DFT results

Y2Ba2O5 in C2/m, interstitial F
functional: the study of a defect (r2SCAN, against HSE06's band edges)
E_f(defect) at EF = (EV + EC)/2 for the most favorable chemical potentials: 0.44 eV
E_f(F_i) at EF = E_VBM + Eg/2 with μ_F at its elemental value: -3.63 eV

BeP2 in C2/c, Bi on P's site
functional: the study of a defect (r2SCAN, against HSE06's band edges)
E_f(defect) at EF = (EV + EC)/2 for the most favorable chemical potentials: 1.38 eV